compound & space group & case & functional & remark & result \\
\hline
TaNiGa & F$\bar{4}$3m, cubic & (001) in-plane biaxial strain of -2% & DFT-PBEsol & - & energy relative to the unstrained cell 12.91 meV/atom; mean in-plane stress, positive in tension -6.931 GPa \\
Al$_{3}$NPAs & Imm2, orthorhombic & uniaxial strain ε = +1% along [010] & LAK & - & energy relative to the unstrained cell 0.850 meV/atom; uniaxial stress, positive in tension 1.600 GPa \\
ScInAl$_{2}$N$_{4}$ & C2/m, monoclinic & (001) in-plane biaxial strain of +2% & DFT-PBEsol & - & energy relative to the unstrained cell 9.958 meV/atom; mean in-plane stress, positive in tension 7.821 GPa \\
SrHfV2O8 & C2/m & +1.5% uniaxial strain along [001] & PET-OMat-S (machine-learned potential) & - & energy relative to the unstrained cell 0.787 meV/atom; uniaxial stress, positive in tension 1.035 GPa \\
tiemannite (mercuric selenide) & - & ε$_{biax}$ = +2% in the (110) plane, all other strains zero & Stillinger-Weber (force field) & - & energy relative to the unstrained cell 7.971 meV/atom; mean in-plane stress, positive in tension 2.190 GPa \\
InCl (indium(I) chloride) & Cmcm, orthorhombic & (001) in-plane biaxial strain of +1.5% & DFT-r2SCAN & - & energy relative to the unstrained cell 0.625 meV/atom; mean in-plane stress, positive in tension 0.218 GPa \\
TiTaNi$_{2}$Al$_{4}$ & Pmm2, orthorhombic & uniaxial strain ε = -1% along [001] & EAM (force field) & doubtful: it relaxed to a cell whose proportions differ from the given one's by over 8% & energy relative to the unstrained cell 0.280 meV/atom; uniaxial stress, positive in tension -0.567 GPa \\
SrCdAsI & R$\bar{3}$m, rhombohedral & (0001) in-plane biaxial strain of +1% & PET-OMat-S+D3(BJ) (machine-learned potential) & - & energy relative to the unstrained cell 1.279 meV/atom; mean in-plane stress, positive in tension 0.624 GPa \\